Calculated properties

formula & symmetry & case & theory & remark & energy of formation [eV] \\
\hline
TaNb3VN5 & Amm2 & neutral N vacancy (site 1 of 5), 50-atom cell, from the pure elements & PET-OMat-S (machine-learned potential) & - & 3.23 \\
NiCu3 & C2/m & neutral Cu vacancy (site 3 of 3), 32-atom cell, Cu-rich & PET-OMat-S (machine-learned potential) & - & 1.38 \\
orthorhombic Pt$_2$ZrMg$_3$ & No. 26 & neutral carbon in an interstitial position (C$_{i}$), pure-element reservoirs, 24-atom supercell & HSE06 & doubtful: it includes the strain energy of another functional's geometry & 0.86 \\
triclinic In$_4$Ag$_5$ & No. 2 & neutral silver-on-indium antisite (AgIn) (next to 9 Ag and 3 In), In-rich limit, 36-atom supercell & SOGGA & doubtful: it includes the strain energy of another functional's geometry & 0.17 \\
Nb5WC2N4 & P3m1 & neutral C vacancy (next to 6 Nb), 48-atom cell, from the pure elements & PBEsol & - & 2.10 \\
SrRuCoO6 & P312 & neutral Ru interstitial, 27-atom cell, from the pure elements & TM & doubtful: it includes the strain energy of another functional's geometry & -1.30 \\
Pb4SnS4Se & C2/m & neutral O interstitial, 30-atom cell, from the pure elements & PBEsol & - & -0.33 \\
rhombohedral SnPbS$_2$ & No. 166 & neutral lead-on-sulfur antisite (PbS) (next to 6 Pb), pure-element reservoirs, 32-atom supercell & HSE06 & doubtful: it includes the strain energy of another functional's geometry & 3.41 \\
monoclinic Hg$_2$K$_2$SO$_3$Cl$_4$ & No. 11 & neutral sulfur-on-mercury antisite (SHg) (next to 2 Cl), pure-element reservoirs, 24-atom supercell & r²SCAN & - & 3.08 \\
tetragonal CuPt$_5$P & No. 123 & neutral platinum vacancy (VPt) (12-fold site), pure-element reservoirs, 28-atom supercell & HSE06 & doubtful: it includes the strain energy of another functional's geometry & 1.37 \\
Mg3RhAg & Cmcm & neutral Rh vacancy, 30-atom cell, from the pure elements & SCAN+rVV10 & doubtful: it includes the strain energy of another functional's geometry & 1.32 \\
trigonal MoW$_2$Se$_2$Te$_4$ & No. 156 & neutral tungsten vacancy (VW) (next to 6 Se), pure-element reservoirs, 36-atom supercell & BEEF-vdW & doubtful: it includes the strain energy of another functional's geometry & 3.93 \\
SrPd3Si & P4/nmm & neutral Pd vacancy (9-fold site), 40-atom cell, from the pure elements & LDA & doubtful: it includes the strain energy of another functional's geometry & 1.52 \\
Y5Pd4Ga & P4/mmm & neutral Y vacancy (site 1 of 3), 40-atom cell, from the pure elements & r²SCAN & - & 2.40 \\
monoclinic NbCaSr$_2$O$_6$ & No. 14 & neutral strontium-on-calcium antisite (SrCa), pure-element reservoirs, 40-atom supercell & HSE06 & doubtful: it includes the strain energy of another functional's geometry & 0.68 \\
trigonal IrZr$_6$Sb$_2$ & No. 157 & neutral antimony vacancy (VSb), pure-element reservoirs, 27-atom supercell & r²SCAN & - & 4.57 \\
tetragonal PdIr$_2$Ti$_3$ & No. 123 & neutral iridium vacancy (VIr), pure-element reservoirs, 24-atom supercell & r²SCAN & - & 2.64 \\
trigonal NbAlCN & No. 156 & neutral nitrogen-on-aluminum antisite (NAl) (next to 4 C), pure-element reservoirs, 36-atom supercell & N12 & doubtful: it includes the strain energy of another functional's geometry & 4.68 \\
trigonal Y$_4$CNS$_2$ & No. 164 & neutral sulfur-on-nitrogen antisite (SN), pure-element reservoirs, 32-atom supercell & r²SCAN & doubtful & -0.09 \\
EuMg2Sb2 & P-3m1 & neutral Mg vacancy, 30-atom cell, from the pure elements & PBEsol & - & 1.43 \\
monoclinic Zn$_2$Hg$_2$SeTe$_3$ & No. 6 & neutral mercury vacancy (VHg) (site 4 of 4), pure-element reservoirs, 32-atom supercell & r²SCAN+D4 & doubtful & 1.15 \\
rhombohedral AlGaS$_3$ & No. 155 & neutral sulfur vacancy (VS) (site 1 of 2), pure-element reservoirs, 70-atom supercell & PET-OMat-S (machine-learned potential) & - & 1.92 \\
trigonal Ni$_6$CoGe$_4$ & No. 156 & neutral germanium interstitial (Ge$_{i}$), pure-element reservoirs, 33-atom supercell & MACE-MPA-0 (machine-learned potential) & - & 0.01 \\
tetragonal Al$_9$Ag$_2$Ti & No. 123 & neutral aluminum vacancy (VAl) (site 2 of 4), pure-element reservoirs, 48-atom supercell & OFR2 & doubtful: it includes the strain energy of another functional's geometry & 0.37 \\